Computed values

NbWMo2 [Immm], (100) surface, 9.5 Å film; optB86b-vdW (remark: doubtful: it includes the strain energy of another functional's geometry); surface energy per unit area: 3.79 J m⁻²
Sr2CaP4 [Fdd2], (010) surface, 12.8 Å film; LDA; computed electronic band gap: 0.88 eV
Mg-La-Al compound MgLa<sub>2</sub>Al<sub>7</sub> [P-4m2], cadmium incorporated on the aluminum sublattice (site 1 of 5), 1 in every 28 substituted; PBEsol; mean density of states in a window of roughly ±0.4 eV centred on E<sub>F</sub>: 0.456 states/eV per atom
GaP [P42/mnm], As substituting for P, 1 in 16; PET-OMat-S (machine-learned potential); substitutional energy: 0.21 eV
magnesium lead sulfide Mg<sub>2</sub>Pb<sub>5</sub>S<sub>7</sub> [C2/m], neutral sulfur antisite on the lead site (site 2 of 3), 42 atoms per supercell; PBEsol; computed maximum bandgap in the neighbourhood of the Fermi energy: 0.304 eV; computed gap between the highest occupied and lowest unoccupied levels: 0.000 eV
W-Co compound WCo<sub>3</sub> [Pmmn]; MACE-MPA-0 (machine-learned potential); formation energy: -0.05 eV atom⁻¹
Hf2 Se3 Te3 V1 [Cm]; rVV10; magnetization M: 0.16 μ_B/atom
cesium gold carbide CsAuC<sub>2</sub> [P4/mmm], (110) facet, slab thickness = 16.7 Å; optB88-vdW (remark: doubtful: it includes the strain energy of another functional's geometry); surface energy per unit area: 0.23 J m⁻²
Ta-Pt compound TaPt<sub>4</sub> [C2/m]; PBEsol (remark: doubtful: it relaxed to a cell whose proportions differ from the given one's by over 8%); mean density of states in a window of roughly ±0.4 eV centred on E<sub>F</sub>: 0.971 states/eV per atom
Cu1 F2 S1 Sb1 [Cmcm]; mBEEF; formation energy: -1.30 eV atom⁻¹
Pt-Cu-In compound Pt<sub>2</sub>CuIn<sub>4</sub> [R-3m], (11-20) facet, slab thickness = 10.7 Å; WC (remark: doubtful: it includes the strain energy of another functional's geometry); surface energy per unit area: 0.97 J m⁻²
rhombohedral KZn4P3 [R-3m, #166], (11-20) surface plane, 6.0 Å thick layer; HSE06; average distance from each atom to its closest neighbor: 2.475 Å; slab thickness between the outermost nuclei: 4.885 Å; shortest nearest-neighbor distance: 2.290 Å